First-principles data

When MgIn5S8 [R-3m] is calculated with r²SCAN, the modulus of rigidity is 19 GPa and the Young's modulus is 53 GPa.
We ran r2SCAN+U with independent particles and r2SCAN+U's gap on wolframite-type MnMoO4 and found that its polarization-dependent absorption edge shift is 0.15 eV, its ε∞ (IPA) is 6.94, its optical absorption coefficient α at 589 nm is 8.59 per μm and its maximum theoretical power conversion efficiency (PCE) of a solar absorber layer 30 nm thick is 12.96 %.
When Sc2SiTe [R-3m] is calculated with Boltzmann equation in r2SCAN, the average frequency-normalised phonon broadening at 300 K at the r2SCAN level is 0.8 %.
When Ca3Al2O6(3-2-12) surface [R3] is calculated with r²SCAN, the E_surf is 1.3 J/m2.
When Mn5Fe [Cmmm] is calculated with r²SCAN, the volumetric mass density is 6.77 g/cc, the energy above the lowest-energy combination of other phases is 35 meV atom⁻¹, the crystal binding energy relative to isolated atoms is 3.43 eV per atom and the D(EF) is 0.50 per eV per atom.
We ran r²SCAN on Ni4Ga3Ge(10-11) surface [R3] (no spin) and found that its E_surf is 1.4 J/m2.
We ran r²SCAN on CaGa4O7(201) surface [C2/c] and found that its E_surf is 1.2 J/m2.
When GeTe2 [I-42d] is calculated with strained cells' levels (r2SCAN, without spin-orbit coupling), the valence-band deformation potential is 2.9 eV.